Computed values

We ran r2SCAN on ThCr2Si2-type Co2LaP2 and found that its density is 6.64 g/cm³, its energy above competing phases is -8 meV/atom, its cohesive energy is 5.04 eV/atom and its states at Fermi level is 0.49 per eV per atom.